First-principles data

1. tetragonal dicobalt boride (I4/mcm): optB88-vdW net magnetization 0.56 Bohr magnetons per atom; vs measured: saturation moment per atom = 0.507 μB (Al2Cu type, bulk magnetic measurements)
2. tetragonal Cu4SiGeO8 (I-4m2): PBE+D3 theoretical band gap 0.00 eV
3. orthorhombic Cd2ZnS2Se (Imm2), (010) slab, 18.2 Å film: PBE+D3 (remark: doubtful: it includes the strain energy of another functional's geometry) E_surf 0.59 J/m²
4. rhombohedral antimony selenide (R-3m), freestanding sheet, 2 layers: PBE+D3(BJ) electron affinity χ 4.88 eV; vs measured: Sb2Se3 (Pnma): electron affinity = 4.15 eV